DFT results

r²SCAN predicts that rubidium copper iodide (RbCuI4) (space group No. 84) has a formation enthalpy of -0.61 eV per atom. LDA gives thallium tin telluride (Tl2SnTe2) (space group No. 8) a formation enthalpy of -0.22 eV per atom.